PBE gives Pt6GeSi5 (Pm) a DOS within ~0.4 eV of EF of 0.194 states/eV per atom.
PBEsol gives a neutral Ge-site vacancy (next to 3 Co and 6 Ti) in Ti₃Co₃Ge₂Si (P3, No. 143) (27-atom cell) a DOS within ~0.4 eV of EF of 0.703 states/eV per atom.
PBE gives a sheet of HfSn2STe3Se2 a DOS within ~0.4 eV of EF of 0.244 states/eV per atom.
PBE predicts that Sc₂CO (P6̄m2, No. 187) has a DOS within ~0.4 eV of EF of 0.094 states/eV per atom.
PBE gives Al₅Ga₇C₃ (P1, No. 1) a DOS within ~0.4 eV of EF of 0.261 states/eV per atom.
LDA gives Cu at the Ru position in RuIrCo₃ (Cm, No. 8) (25% Cu) a DOS within ~0.4 eV of EF of 1.530 states/eV per atom, a spin polarisation of the electronic states near the Fermi level of -5.45 %, a net magnetic moment of the simulation cell (spin only) of 7.882 μB and a maximum site-projected spin moment of 1.085 μB.
BLYP predicts that anti-CdI2-type Ag₂O has a DOS within ~0.4 eV of EF of 0.607 states/eV per atom.
r2SCAN predicts that a neutral Ti-site vacancy (next to 8 Si and 4 Ta) in NbTaTi₂Si₄ (Pmmm, No. 47) (32-atom cell) has a DOS within ~0.4 eV of EF of 0.454 states/eV per atom.
PBE predicts that Li₂Mg (Cmcm, No. 63) has a DOS within ~0.4 eV of EF of 0.476 states/eV per atom.
PBEsol predicts that As at the Ge position (site 6 of 6) in Sn₂Ge₃ (Cm, No. 8) (1 in 18) has a DOS within ~0.4 eV of EF of 0.134 states/eV per atom.
PBEsol gives GeSb2Te4 (R-3m) a DOS within ~0.4 eV of EF of 0.470 states/eV per atom.
PBEsol gives Cu at the Mg position (site 3 of 3) in LiMg₇ (P6̄m2, No. 187) (under +0.5% of biaxial strain in the (0001) plane, 1 in 21) a DOS within ~0.4 eV of EF of 0.369 states/eV per atom.
PBEsol gives Sn substituting for Hf (next to 6 N) in Hf4CN3 (Pm-3m) (1 in 16) a DOS within ~0.4 eV of EF of 0.295 states/eV per atom.
r2SCAN predicts that Ge at the Ga position in PtGa₂ (I4/mmm, No. 139) (under -0.8% of biaxial strain in the (001) plane, 1 in 16) has a DOS within ~0.4 eV of EF of 0.386 states/eV per atom.
PBEsol gives ScTaGa₂As₂ (F222, No. 22) a DOS within ~0.4 eV of EF of 0.427 states/eV per atom.
PBE gives VNbO₄ (P2₁/c, No. 14) a DOS within ~0.4 eV of EF of 0.411 states/eV per atom, a spin polarisation of the electronic states near the Fermi level of 77.20 % and a maximum site-projected spin moment of 1.607 μB.